| formula | space group | system | theory | remark | result |
|---|---|---|---|---|---|
| a-HfO2 between two W(110) contacts (6.2 extra O/nm²) | - | O atom (bonded to 1 Al at 1.82 Å, 1 Hf at 2.05 Å and 1 W at 2.12 Å; bonded to the added Al; 1.3 Å outside the electrode's outer plane) at Al on W's site (in the electrode's outer plane) in a stack | PBEsol ΔSCF on r2SCAN geometries | atoms' shifts narrowly missed their lab check; one small model of the interface; the stack has a lower, rebuilt form | core-level O 1s binding-energy shift (relative to the same atom without the defect) -0.26 eV; initial-state part of the O 1s shift (relative to the same atom without the defect) -0.50 eV; final-state (screening) part of the O 1s shift (relative to the same atom without the defect) 0.24 eV |
| Ru at the Σ9 (111)/(-1-15)[1-10] asymmetric tilt grain boundary in fcc Cu | - | substituted for Cu, areal solute concentration 3.01 atoms/nm² | LAK + Landauer transport | the same calculation in r2SCAN missed its lab check on pure metals' clean boundaries; a lower structure may exist; may not be converged | specific resistance added to the clean boundary's 0.195 fΩ m²; specific resistance 0.340 fΩ m²; mean electron reflection probability (incident from the (111) grain) 27.2 %; mean electron reflection probability (incident from the (-1-15) grain) 28.0 %; Landauer conductance per area 0.8114 ×10¹⁵ S/m² |
| amorphous Ga-Zn oxide (Ga:Zn = 1:1) | - | O atom (bonded to 1 Ga and 2 Zn; 3.06 Å from the defect) at interstitial H (charge -1; as H on metal; nearest metals Zn at 1.6 Å, Zn at 1.8 Å, Ga at 2.8 Å, Zn at 2.9 Å and Zn at 2.9 Å) | DFT-r2SCAN | such values missed their lab check; a learned potential made the glass; usually not the lowest form at this charge | quadrupole coupling C_Q of ¹⁷O 4.52 MHz; field-gradient asymmetry η 0.83 |
| diamond cubic Si | Fd-3m, No. 227 | gold on a lattice site paired with bismuth on a lattice site, charge +1, spin 3/2, about C3v symmetry, nucleus: Si with 3 Si at 2.34 Å and 1 Au at 2.41 Å, 2.41 Å from the atom with the most spin, mean of 3 alike | DFT-HSE06 | the ground state is unsure; the isotropic part lacks core polarization | isotropic ²⁹Si hyperfine coupling a -22.2 MHz; axial ²⁹Si hyperfine coupling b (A∥ = a + 2b) -11.3 MHz |
| β-Si3N4(0001) covered with NH2 (6.0 nm⁻²) and NH (6.0 nm⁻²) | - | band of the rock of NH2 bonded to Si (the lower in wavenumber of 2 such; 2 modes per cell) at the reacting site after the step Ru(dmbd)(CO)3 → Ru(dmbd)(CO)2* + CO (dmbd = 2,3-dimethylbutadiene), supercell cross-section 1.5 nm² | DFT-PBEsol | such values missed their lab check in r2SCAN+rVV10; the product may have lower forms | harmonic wavenumber (intensity-weighted mean) 838 cm-1 |
| tungsten sulfide (WS2) | - | W primary knock-on atom (PKA), 2H stacking, CN = 6 (S), 150-atom cell, 0 K, cell parameters from r2SCAN+rVV10, launched in the [1 -0.71 -0.29 -0.73] direction, 24° off the nearest bond, miss distance 1.0 Å from the S atom 2.2 Å in front, one MD trajectory, 18.8 eV PKA | DFT-r2SCAN | not checked against measurements | potential energy over the perfect crystal's (at the trajectory's highest frame) 15.98 eV |
| intermetallic Os2Al3 | I4/mmm, No. 139 | free-standing (101) slab, 1.27 nm thick,, 21-layer slab, Al-terminated on both sides, outermost Al–Al interlayer spacing 0.59 Å before relaxation, transport along [1-1-1] at 300 K | DFT-r2SCAN | not checked against measurements; magnetic here, unlike the bulk, perhaps spuriously; functionals differ widely on its moments | ballistic conductance per width (Fermi level shifted by -0.2 eV) 4.27 G₀/nm; ballistic conductance per width (Fermi level shifted by -0.1 eV) 4.10 G₀/nm; ballistic conductance per width (Fermi level shifted by +0.1 eV) 3.62 G₀/nm; ballistic conductance per width (Fermi level shifted by +0.2 eV) 3.49 G₀/nm |
| cadmium selenide (CdSe) | F-43m, No. 216 | pure shear stress on the (111) plane in the [11-2] direction | RPBE | not checked against measurements; another distortion may set in much earlier | engineering shear strain at the peak stress 52.5 % |
| the gas-phase protolysis Ir(OH)3F3 + H2O → Ir(OH)4F2 + HF | - | - | CCSD(T)//ωB97X-D3(BJ) | the same calculation in ωB97M-V missed its lab check on activation energies; strong spin-orbit coupling is left out; its basis overbinds saddles with such heavy atoms, so the barrier is probably too low | activation enthalpy at 298 K (from separated reactants, quartet path) 156.1 kJ/mol |
| rutile TiO2 | - | silver incorporated on the titanium sublattice, charge -2, spin 1/2, about C2h symmetry, nucleus: Ag with 6 O at 2.10 to 2.30 Å, part of the defect and with the most spin | PBEsol on HSE06 geometries | - | net spin on the atom (in its Voronoi cell) 0.412 electrons |
| amorphous indium gallium zinc oxide with an atomic ratio of In:Ga:Zn = 1:3:2 | - | hydroxyl's O at an O vacancy holding two H (charge +2) | LAK ΔSCF on r2SCAN geometries | a learned potential made the glass; some sites include a lasting rearrangement of the glass | scatter (1σ) of the core-level O 1s binding-energy shift (over 8 sites) 0.56 eV |
| HCOOH* dissociation to CHOH* + O* on CH2CHCH2/Ir(111) with 2.9 CH2CHCH2 species/nm² | - | cell cross-section 1.03 nm^2 | harmonic transition-state theory on RPBE//rev-vdW-DF2 | any barrier to entering the layer is left out | log10 of the reaction probability per collision from the gas (300 °C, if the layer doesn't block it) -19.3 |